DFT results

We ran TM on a neutral Cu vacancy in YCu2Ga2 (I4/mmm) (25-atom cell, from the pure elements) (remark: doubtful: it includes the strain energy of another functional's geometry) and found that its formation energy is 0.7 eV. We ran DFT-HSE06 on Ag substituting for Sr in SrSnSeTe (Pmm2) (1 in 8) (remark: doubtful: it includes the strain energy of another functional's geometry) and found that its substitution energy is 4.1 eV. When Ca5Au4In (P4/mmm, #123) is calculated with DFT-HSE06, the theoretical band gap is 0.0 eV. We ran MS1 on a Pd3Ni(100) slab (I4/mmm, #139) (thickness t = 3.8 Å) and found that its work function is 4.8 eV. When Y3Au2Al7 (R-3m, #166) is calculated with MS-B86bl, the density of states within about 0.4 eV of the Fermi level is 0.362 states/eV per atom. When Co5Ni3 (Cmmm, #65) is calculated with DFT-r2SCAN, the lattice constant a is 7.090 Å, the lattice constant b is 6.927 Å, the lattice constant c is 3.467 Å, the density is 9.181 g/cm³, the mean distance to the nearest neighbour is 2.445 Å and the mean distance from Ni to its 12 nearest neighbours is 2.469 Å. When a ScBiSe(110) slab (P4/nmm, #129) (thickness t = 8.1 Å) is calculated with DFT-r2SCAN, the surface energy is 0.4 J/m². When a SrCa2Ir(001) slab (Cmcm, #63) (thickness t = 13.8 Å) is calculated with DFT (LDA), the work function is 1.8 eV. We ran DFT-PBEsol on the (001) surface of CrNi4 (I4/m) (3.4 Å film) and found that its density of states within about 0.2 eV of the Fermi level is 1.590 states/eV per atom, its spin polarisation near the Fermi level is 47.14 % and its largest spin moment on one atom is 2.887 μB. When Sc-site Hf (Hf_Sc) (site 1 of 3) in MgSc3Pt2 (Pmc2_1, #26) (1 out of 12) is calculated with r2SCAN-L (remark: doubtful: it includes the strain energy of another functional's geometry), the substitution energy is 0.4 eV. When In3Al2N4As (Cm, #8) is calculated with DFT-PBEsol, the density of states within about 0.4 eV of the Fermi level is 0.073 states/eV per atom. We ran DFT-PBEsol on vanadium-site Zr (Zr_V) in A15 V3Ni (1 out of 24) and found that its density of states within about 0.4 eV of the Fermi level is 1.275 states/eV per atom. We ran r2SCAN+rVV10 on O-site N (N_O) in BaB2GeO6 (R-3, #148) (1 out of 24) and found that its net spin moment of the cell is 1 μB and its largest spin moment on one atom is 0.505 μB. We ran DFT-PBEsol on Ca3Lu4O9 (R3, #146) and found that its elastic constant C13 is 66.43 GPa, its elastic constant C33 is 259.1 GPa, its elastic constant C44 is 33.04 GPa and its Poisson's ratio (Hill average) is 0.326. We ran M11 on Ga6Al2P4Sb3As (Cm, #8) and found that its theoretical band gap is 4.9 eV. We ran DFT-PBEsol on Nb4B2SnGe (P-6m2, #187) and found that its formation energy is -0.5 eV per atom. When AuAgIn (I4mm, #107) is calculated with MACE-MPA-0 (machine-learned potential) (remark: without LO-TO splitting), the highest zone-center phonon frequency is 135 cm⁻¹. We ran DFT-r2SCAN on an Y5ZrSb6(010) slab (C2/m, #12) (thickness t = 6.4 Å) and found that its mean distance to the nearest neighbour is 3.008 Å, its distance between the film's outermost nuclei is 4.471 Å and its shortest distance between two atoms is 2.960 Å. We ran DFT-r2SCAN on a neutral As vacancy defect (v_As) (next to 3 Ni) in Ba2NiAuAs2 (P-6m2, #187) (24-atom host supercell, chemical potentials taken from the elemental phases) and found that its formation energy is 3.0 eV. When Al substituting for Zn in Y2Rh2Zn (Immm) (25% Al) is calculated with DFT-r2SCAN, the density of states within about 0.4 eV of the Fermi level is 0.485 states/eV per atom. When Ca-site La (La_Ca) (14-fold site) in Ca3Pd2 (R-3, #148) (1 out of 18) is calculated with DFT-HSE06, the density of states within about 0.4 eV of the Fermi level is 0.371 states/eV per atom. We ran DFT-HSE06 on the (11-20) surface of MgSc2N (P63/mmc) (8.0 Å film) and found that its theoretical band gap is 0.0 eV. When the (110) surface of ScHfZnIn (P4mm) (8.9 Å film) is calculated with DFT-PBEsol, the density of states within about 0.2 eV of the Fermi level is 0.960 states/eV per atom. When N substituting for C in Y2CS (P63/mmc) (1 in 8) is calculated with GAM (remark: doubtful: it includes the strain energy of another functional's geometry), the substitution energy is -2.7 eV.